DFT-r2SCAN run on Nb6CS2 (P2_1/c, No. 14) finished: hyperbolic spectral bandwidth Δ(ħω) = 0.00 eV, average interband ε₂ between 800 and 2500 nm = 57
DFT-r2SCAN run on Co3Si (P6_3/mmc, No. 194) finished: hyperbolic spectral bandwidth Δ(ħω) = 0.00 eV, average interband ε₂ between 800 and 2500 nm = 45
DFT-r2SCAN run on Cu3Zn2Ga8 (P2/m, No. 10) finished: hyperbolic spectral bandwidth Δ(ħω) = 0.00 eV, average interband ε₂ between 800 and 2500 nm = 76
DFT-r2SCAN run on Rh3PtBi4 (P2/m, No. 10) finished: hyperbolic spectral bandwidth Δ(ħω) = 0.00 eV, average interband ε₂ between 800 and 2500 nm = 39
DFT-r2SCAN run on Ca6Au5Bi (Cmmm, No. 65) finished: hyperbolic spectral bandwidth Δ(ħω) = 0.00 eV, average interband ε₂ between 800 and 2500 nm = 30
DFT-r2SCAN run on Ca4PdAu3 (Pmm2) finished: hyperbolic spectral bandwidth Δ(ħω) = 0.00 eV, average interband ε₂ between 800 and 2500 nm = 21
DFT-r2SCAN run on Li4Cd2Sn (R-3m) finished: hyperbolic spectral bandwidth Δ(ħω) = 0.00 eV, average interband ε₂ between 800 and 2500 nm = 26
DFT-r2SCAN run on Sr2Pd4Ge3Si (P-4m2, No. 115) finished: hyperbolic spectral bandwidth Δ(ħω) = 0.00 eV, average interband ε₂ between 800 and 2500 nm = 37
DFT-r2SCAN run on ZrMnPt2 (I4/mmm, No. 139) finished: hyperbolic spectral bandwidth Δ(ħω) = 0.00 eV, average interband ε₂ between 800 and 2500 nm = 41
DFT-r2SCAN run on Sc4RhPd5 (C2/m) finished: hyperbolic spectral bandwidth Δ(ħω) = 0.00 eV, average interband ε₂ between 800 and 2500 nm = 38
DFT-r2SCAN run on ZrCu9In2 (R-3m, No. 166) finished: hyperbolic spectral bandwidth Δ(ħω) = 0.00 eV, average interband ε₂ between 800 and 2500 nm = 60
DFT-r2SCAN run on Sr2Ag5Ga4 (Fmmm) finished: hyperbolic spectral bandwidth Δ(ħω) = 0.00 eV, average interband ε₂ between 800 and 2500 nm = 44
r2SCAN+rVV10 run on La4Y3ScTe8 (R-3m, No. 166) finished: hyperbolic spectral bandwidth Δ(ħω) = 0.00 eV, average interband ε₂ between 800 and 2500 nm = 4.1
DFT-r2SCAN run on Sr2Pt2Zn3 (C2/m) finished: hyperbolic spectral bandwidth Δ(ħω) = 0.00 eV, average interband ε₂ between 800 and 2500 nm = 40
DFT-r2SCAN run on NiRh4Al5 (P4/mmm) finished: hyperbolic spectral bandwidth Δ(ħω) = 0.00 eV, average interband ε₂ between 800 and 2500 nm = 28
DFT-r2SCAN run on SrLa5Al3 (P6_3/mcm, No. 193) finished: hyperbolic spectral bandwidth Δ(ħω) = 0.00 eV, average interband ε₂ between 800 and 2500 nm = 37